{"formula": "Mn6FeCo", "sg": "P4/mmm", "xc": "r2SCAN meta-GGA", "mean phonon frequency (Mn) [cm-1]": 196, "mean phonon frequency (Fe) [cm-1]": 205, "mean phonon frequency (Co) [cm-1]": 201}